formula, symmetry, case, method, remark, result, experiment
Cd2As3I, "C2/c, monoclinic", -, HSE06+SOC, -, "intrinsic Seebeck coefficient along the direction of highest electrical conductivity at 900 K -446 uV/K; Seebeck coeff. (intrinsic, 2nd most conductive direction, 900 K) -691 uV/K; intrinsic thermopower along the third most conductive direction at 900 K -255 uV/K", -
Sc3Zr3IrTe2, "P-62m, hexagonal", -, PBEsol+SOC, -, plasma frequency along the a axis 1.8 eV; c-axis plasma frequency 4.1 eV, -
K2PdBr4, P4/mmm, -, r2SCAN+SOC, "The undoped crystal's own electrons and holes change the coefficient by 10 μV/K or more up to 10¹⁸ per cm³ at 900 K, and the second set's often at heavier doping and lower temperature too. Those values hang on the gap, and on giving electrons and holes the same relaxation time. r2SCAN usually makes a gap too narrow. HSE06 gives these bands a gap of 2.42 eV", Seebeck coefficient at zero doping and 900 K with 1/τ(E) ∝ DOS(E) -746 uV/K, -
BaMn2(PO4)2, "R-3, rhombohedral", at 300 kelvin, r2SCAN+U, -, lattice thermal conductivity (κl) along [100] 2.7 W/m·K; lattice thermal conductivity along the b axis 2.7 W/m·K; lattice thermal conductivity along the c axis 1.5 W/m·K, -
CaTa2O6, "Pnma, orthorhombic", free holes, HSE06+SOC, "The holes are so heavy that they may hop rather than move in bands, which the calculation assumes", Seebeck coefficient at 300 K and a carrier concentration of 1e+18 cm⁻³ 744 uV/K; Seebeck coefficient at 300 K and a carrier concentration of 1e+19 cm⁻³ 546 uV/K; Seebeck coefficient at 300 K and a carrier concentration of 1e+20 cm⁻³ 350 uV/K; Seebeck coefficient at 300 K and a carrier concentration of 1e+21 cm⁻³ 165 uV/K, -
MgAl10O16, R3m, at 600 K, r2SCAN meta-GGA, -, 50% quantile of the κL-weighted phonon frequency distribution 124 cm^-1; 90% quantile of the κL-weighted phonon frequency distribution 234 cm^-1, -
CuAl, "Cmcm, orthorhombic", -, r2SCAN meta-GGA, -, superconducting Tc for a Coulomb pseudopotential of 0.10 0.10 K; superconducting Tc for a Coulomb pseudopotential of 0.16 0.00 K, -
Rb2ZrAs2S6, "P-3, trigonal", -, r2SCAN+rVV10, -, "root-mean-square displacement of rubidium along the c axis at 298 K 0.132 Å; root mean square atomic displacement (Rb, ⊥ c, 298 K) 0.181 Å; root-mean-square displacement of zirconium along the c axis at 298 K 0.127 Å; root mean square atomic displacement (Zr, ⊥ c, 298 K) 0.098 Å; root-mean-square displacement of arsenic along the c axis at 298 K 0.112 Å; root mean square atomic displacement (As, ⊥ c, 298 K) 0.123 Å", -
TaMnFeGe, F-43m, -, r2SCAN meta-GGA, -, vibrational free energy at 50 K 41 meV/atom; vibrational free energy at 100 K 39 meV/atom; vibrational free energy at 200 K 26 meV/atom; vibrational free energy at 298 K 4 meV/atom; vibrational free energy at 600 K -106 meV/atom; vibrational free energy at 1000 K -312 meV/atom, -
lambda-LaBO3, -, -, r2SCAN meta-GGA, -, highest polar LO phonon frequency 1389 cm^-1, -
6H-CdI2, "P3m1, trigonal", -, r2SCAN and r2SCAN+rVV10, -, optical dielectric constant 4.83; ionic part of the relative permittivity 4.91; n 2.20; birefringence Δn 0.178; reflectance R (hν < Eg) 0.140; αe 14.4 Å³ per formula unit, "CdI2 (phase not stated): electronic permittivity = 4.3 (along c, infrared reflectivity), refractive index = 2.7 (at 600 nm), size of the birefringence = 0.3 (single crystal, at 400 nm, approximate, uniaxial negative, near absorption threshold)"
Sc2O3, "R-3c, rhombohedral", at 600 kelvin, r2SCAN meta-GGA, -, lattice thermal conductivity 7.3 W/m·K; κL (isotopically pure) 7.3 W/m·K; lattice thermal conductivity at a crystallite size of 100 nm 5.5 W/m·K; phonon thermal diffusivity Dph 2.2 mm²/s; CV 3.30 MJ/(m³ K); heat-capacity-weighted mean anharmonic linewidth relative to frequency (%) 3.3, -